According to HSEsol, intermetallic GdCu(110) surface (Pm-3m, no. 221) (12.2 Å film) has a workfunction of 3.16 eV.
According to HSE06, a thin film exposing the (110) face of intermetallic TaNbVW (about 11 Å thick) has a workfunction of 4.83 eV.